Simulation summary

- scandium cobalt silicide Sc₃Co₂Si₇ (space group Cmmm, no. 65): DFT-r2SCAN nearest neighbours (Co–Si) 2.18 Å, nearest neighbours (Sc–Si) 2.74 Å
- intermetallic SrGa₅ (space group I4/mmm, no. 139): DFT-r2SCAN nearest neighbours (Ga–Ga) 2.45 Å, nearest neighbours (Sr–Ga) 3.33 Å